## amorphous In-Ga-Zn oxide (In:Ga:Zn = 5:1:6), O atom (of a hydroxyl; neighbours In at 2.18 Å (which has 5 O), In at 2.26 Å (6 O), In at 2.26 Å (6 O); H at 1.032 Å; 1.03 Å from the defect) at interstitial H (charge +1; as a hydroxyl; nearest metals In at 2.4 Å, Zn at 2.5 Å, In at 2.6 Å, In at 2.7 Å and In at 3.0 Å), 1 eV broadening, energy scale calibrated to ZnO's measured peak
r2SCAN with half a core hole results
remark: such values missed their lab check; a learned potential made the glass
onset of the O K-edge absorption (where the cross-section reaches 0.25 Mb): 532.36 eV
centroid of the O K-edge absorption (over 528 to 548 eV): 540.16 eV
peak energy of the O K-edge absorption (1st of 3 peaks): 533.5 eV
peak energy of the O K-edge absorption (2nd of 3 peaks): 535.7 eV
peak energy of the O K-edge absorption (3rd of 3 peaks): 542.1 eV

## a-In-Ga-O (cation ratio In:Ga = 2:1), mean spectrum of 8 random O atoms, sample 3, generated by quenching, no defect introduced, smeared by 1 eV, energy axis anchored to the peak position measured for ZnO
r2SCAN with half a core hole results
remark: such values missed their lab check; a learned potential made the glass
onset of the O K-edge absorption (where the cross-section reaches 0.25 Mb): 531.38 eV
centroid of the O K-edge absorption (over 528 to 548 eV): 538.53 eV
peak energy of the O K-edge absorption (1st of 3 peaks): 533.2 eV
peak energy of the O K-edge absorption (2nd of 3 peaks): 536.3 eV
peak energy of the O K-edge absorption (3rd of 3 peaks): 539.1 eV

## a-In-Zn-O (cation ratio In:Zn = 1:1), O atom (neighbours In at 2.01 Å (which has 4 O), In at 2.07 Å (6 O), In at 2.10 Å (6 O)), sample 7, generated by quenching, no defect introduced, smeared by 1 eV, energy axis anchored to the peak position measured for ZnO
r2SCAN with a full core hole results
remark: such values missed their lab check; a learned potential made the glass
onset of the O K-edge absorption (where the cross-section reaches 0.25 Mb): 531.36 eV
centroid of the O K-edge absorption (over 528 to 548 eV): 538.24 eV
peak energy of the O K-edge absorption (1st of 4 peaks): 533.7 eV
peak energy of the O K-edge absorption (2nd of 4 peaks): 537.0 eV
peak energy of the O K-edge absorption (3rd of 4 peaks): 538.9 eV
peak energy of the O K-edge absorption (4th of 4 peaks): 544.3 eV

## a-Ga-Zn-O (cation ratio Ga:Zn = 1:1), O atom (neighbours Zn at 1.86 Å (which has 5 O), Ga at 1.88 Å (5 O), Zn at 1.94 Å (5 O)), sample 8, generated by quenching, no defect introduced, smeared by 1 eV, energy axis anchored to the peak position measured for ZnO
r2SCAN with half a core hole results
remark: such values missed their lab check; a learned potential made the glass
onset of the O K-edge absorption (where the cross-section reaches 0.25 Mb): 532.30 eV
centroid of the O K-edge absorption (over 528 to 548 eV): 539.16 eV
peak energy of the O K-edge absorption (1st of 2 peaks): 536.2 eV
peak energy of the O K-edge absorption (2nd of 2 peaks): 546.2 eV

## a-In-Ga-O (cation ratio In:Ga = 3:1), O atom (of those within 4 Å) whose 1s level changes most at an O vacancy (charge 0)
r2SCAN with half a core hole results
remark: such values missed their lab check; a learned potential made the glass; some sites may ionize in a larger cell; some sites aren't minima in HSE06; some sites include a lasting rearrangement of the glass
onset of the O K-edge absorption (where the cross-section reaches 0.25 Mb, with 1 eV broadening, calibrated to ZnO's measured peak, mean over the 3 sites where it's bonded to 3 In and 1 Ga): 531.45 eV
onset of the O K-edge absorption (where the cross-section reaches 0.25 Mb, with 1 eV broadening, calibrated to ZnO's measured peak, mean over the 5 sites where it's bonded to 4 In): 530.89 eV
onset of the O K-edge absorption (where the cross-section reaches 0.25 Mb, with 1 eV broadening, calibrated to ZnO's measured peak, mean over the 3 sites where it's bonded to 1 In and 2 Ga): 531.71 eV
centroid of the O K-edge absorption (over 528 to 548 eV, with 1 eV broadening, calibrated to ZnO's measured peak, mean over 28 sites): 538.41 eV
centroid of the O K-edge absorption (over 528 to 548 eV, with 1 eV broadening, calibrated to ZnO's measured peak, lowest of 28 sites): 537.65 eV

## amorphous In-Ga oxide (In:Ga = 1:5), O atom (of a hydroxyl; neighbours Ga at 1.88 Å (which has 5 O), Ga at 1.88 Å (4 O); H at 0.971 Å; 0.97 Å from the defect) at interstitial H (charge +1; as a hydroxyl; nearest metals Ga at 2.4 Å, Ga at 2.5 Å, Ga at 2.7 Å, Ga at 2.7 Å and In at 3.5 Å), 1 eV broadening, energy scale calibrated to ZnO's measured peak
r2SCAN with a full core hole results
remark: such values missed their lab check; a learned potential made the glass; includes a lasting rearrangement of the glass
onset of the O K-edge absorption (where the cross-section reaches 0.25 Mb): 534.88 eV
centroid of the O K-edge absorption (over 528 to 548 eV): 539.69 eV
peak energy of the O K-edge absorption (the only peak): 538.3 eV

## a-In-Zn-O (cation ratio In:Zn = 1:2), O atom (neighbours Zn at 1.92 Å (which has 4 O), Zn at 1.98 Å (4 O), Zn at 1.98 Å (4 O), Zn at 1.99 Å (4 O)), defect-free melt-quenched model 7, after rearrangement to a lower-energy configuration, 1 eV broadening, energies calibrated against the measured peak of ZnO
r2SCAN with a full core hole results
remark: such values missed their lab check; a learned potential made the glass
onset of the O K-edge absorption (where the cross-section reaches 0.25 Mb): 532.11 eV
centroid of the O K-edge absorption (over 528 to 548 eV): 538.95 eV
peak energy of the O K-edge absorption (1st of 3 peaks): 534.3 eV
peak energy of the O K-edge absorption (2nd of 3 peaks): 541.6 eV
peak energy of the O K-edge absorption (3rd of 3 peaks): 547.1 eV

## a-Ga-Zn-O (cation ratio Ga:Zn = 1:5), O atom (neighbours Zn at 1.84 Å (which has 3 O), Zn at 1.89 Å (4 O), Zn at 1.94 Å (4 O); 2.89 Å from the defect) at an O vacancy (charge 0; the missing O was bonded to 1 Ga and 2 Zn; nearest metals Ga at 1.6 Å, Zn at 1.7 Å, Zn at 2.4 Å, Zn at 2.8 Å and Zn at 2.8 Å), 1 eV smearing, energy calibration from the experimental ZnO peak position
LAK with a full core hole on r2SCAN geometries results
remark: such values missed their lab check; a learned potential made the glass
onset of the O K-edge absorption (where the cross-section reaches 0.25 Mb): 531.12 eV
centroid of the O K-edge absorption (over 528 to 548 eV): 538.45 eV
peak energy of the O K-edge absorption (1st of 2 peaks): 533.3 eV
peak energy of the O K-edge absorption (2nd of 2 peaks): 536.5 eV

## amorphous In-Zn oxide (In:Zn = 2:1), O atom (neighbours In at 2.06 Å (which has 5 O), In at 2.09 Å (5 O), In at 2.13 Å (5 O)), defect-free, quenched sample 8, 1 eV broadening, energy scale calibrated to ZnO's measured peak
r2SCAN with half a core hole results
remark: such values missed their lab check; a learned potential made the glass
onset of the O K-edge absorption (where the cross-section reaches 0.25 Mb): 531.40 eV
centroid of the O K-edge absorption (over 528 to 548 eV): 538.09 eV
peak energy of the O K-edge absorption (1st of 2 peaks): 533.3 eV
peak energy of the O K-edge absorption (2nd of 2 peaks): 536.4 eV

## amorphous oxide with a metal composition of In:Ga:Zn = 3:2:1, O atom (neighbours Zn at 1.95 Å (which has 5 O), In at 2.02 Å (5 O), In at 2.34 Å (6 O); 1.89 Å from the defect) at an O vacancy (charge +2; the missing O was bonded to 3 In and 1 Ga; nearest metals In at 2.1 Å, In at 2.5 Å, In at 2.5 Å, Ga at 2.8 Å and Ga at 3.7 Å), 1 eV smearing, energy calibration from the experimental ZnO peak position
LAK with a full core hole on r2SCAN geometries results
remark: such values missed their lab check; a learned potential made the glass
onset of the O K-edge absorption (where the cross-section reaches 0.25 Mb): 530.42 eV
centroid of the O K-edge absorption (over 528 to 548 eV): 538.19 eV
peak energy of the O K-edge absorption (1st of 3 peaks): 533.3 eV
peak energy of the O K-edge absorption (2nd of 3 peaks): 539.2 eV
peak energy of the O K-edge absorption (3rd of 3 peaks): 542.9 eV

## amorphous In-Ga oxide (In:Ga = 1:2), O atom (neighbours Ga at 1.84 Å (which has 4 O), In at 2.07 Å (5 O), In at 2.16 Å (6 O)), defect-free, quenched sample 7, 1 eV broadening, energy scale calibrated to ZnO's measured peak
LAK with a full core hole on r2SCAN geometries results
remark: such values missed their lab check; a learned potential made the glass
onset of the O K-edge absorption (where the cross-section reaches 0.25 Mb): 531.92 eV
centroid of the O K-edge absorption (over 528 to 548 eV): 538.40 eV
peak energy of the O K-edge absorption (1st of 3 peaks): 533.6 eV
peak energy of the O K-edge absorption (2nd of 3 peaks): 537.3 eV
peak energy of the O K-edge absorption (3rd of 3 peaks): 539.4 eV

## amorphous oxide with a metal composition of In:Ga:Zn = 2:3:1, O atom (neighbours Ga at 1.83 Å (which has 4 O), Ga at 1.99 Å (5 O), In at 2.18 Å (6 O)), sample 7, generated by quenching, no defect introduced, smeared by 1 eV, energy axis anchored to the peak position measured for ZnO
r2SCAN with a full core hole results
remark: such values missed their lab check; a learned potential made the glass
onset of the O K-edge absorption (where the cross-section reaches 0.25 Mb): 532.03 eV
centroid of the O K-edge absorption (over 528 to 548 eV): 538.71 eV
peak energy of the O K-edge absorption (1st of 4 peaks): 534.5 eV
peak energy of the O K-edge absorption (2nd of 4 peaks): 538.5 eV
peak energy of the O K-edge absorption (3rd of 4 peaks): 540.1 eV
peak energy of the O K-edge absorption (4th of 4 peaks): 546.4 eV